Calculations on a vacancy–Al defect pair (VGa–AlGa) in wurtzite gallium mononitride in P6₃mc, no. 186 (q = -2, point group C1) with r2SCAN yield a bond length Al-N (the shortest at the defect) of 1.802 Å and a net spin moment of 1 μB.